Calculated properties

At the PBEsol level, a neutral Ba vacancy (site 2 of 3) in Ba5LaO6 (space group C2/m) (36-atom cell) shows a density of states within about 0.4 eV of the Fermi level of 0.121 states/eV per atom.